ZrGa3, (100)-cut slab, about 10 Å thick; r²SCAN; N(E) within ~0.2 eV of E_F: 0.544 states/eV per atom
ZrSi5N8 [I-4], neutral N vacancy defect (next to 3 Si), 28-atom cell, from the pure elements; SevenNet-l3i5 (machine-learned potential); formation enthalpy: 4.79 eV
NaBiZrTiO6 [Cm]; PBEsol+U (remark: doubtful: it includes the strain energy of another functional's geometry); NaBiTi2O6–NaBiZr2O6 mixing energy (C2/m endmembers as reference): 4.647 meV atom⁻¹
PtNi3GeSi3 [Pm], Pd-on-Ni substitution (next to 2 Ge, 4 Ni and 4 Si), 16.7% Pd; PBEsol; N(E) within ~0.4 eV of E_F: 0.294 states/eV per atom
CuGaO2 (copper gallium oxide), F-on-O substitution (site 3 of 4) in a sheet, 6.25% F; PBE+D3(BJ); N(E) within ~0.4 eV of E_F: 0.242 states/eV per atom
PbSb2O6-type SrSb2O6 [P-31m]; r2SCAN+rVV10; E_form: -2.14 eV per atom
Ta, (110) film, about 14 Å thick, with Ti for the outermost Ta; r²SCAN (remark: doubtful); work function: 3.91 eV
1T-TaS2 [P-3m1], sheet, 4 layers; PBE; N(E) within ~0.2 eV of E_F: 0.479 states/eV per atom